- Al3V in I4/mmm, interstitial N, D022 structure: RPBE + defect scattering theory (remark: not checked against measurements; only the initial slope, as a whole at.% may add far less; may not be converged with the cell's size) residual resistivity in the dilute limit (averaged over directions) 358 μΩ cm per at.%
- gaseous RhMe(CO)2⁺, cation of: dicarbonyl(methyl)rhodium: ωB97M-V//ωB97X-D3(BJ) ground-state spin multiplicity 2
- surface reaction of acac ligands with adsorbed CH$_{3}$CH$_{2}$OH to adsorbed Hacac and CH$_{3}$CH$_{2}$O on Mo(110), Hacac: acetylacetone (enol), acac: acetylacetonate: harmonic transition-state theory on RPBE//rev-vdW-DF2 log10 of the backward rate constant in s⁻¹ (300 °C, per site at unit coverages) 9.1
- Cl_Ni at the Σ7 (321)[$\bar{1}$11] STGB in CsCl-type NiAl, number of solute atoms per unit GB area = 3.26 nm⁻²: r2SCAN + Landauer transport (remark: this method missed its lab check on pure metals' clean boundaries; the solute changed the boundary's structure; may not be converged) specific resistance added to the clean boundary's 0.492 fΩ m², specific resistance 1.23 fΩ m², mean electron reflection probability 56.3 %, Landauer conductance per area 0.4574 ×10¹⁵ S/m²